Calculated properties

InGaSbN3 in I4mm by PBE => calculated density 7.085 g/cm3, mean distance to the closest neighbouring atom 2.158 Å, lattice parameter along the a axis 3.245 Å, cell parameter along the c axis 15.50 Å, average distance from the Sb site to its 5 nearest neighbors 2.280 Å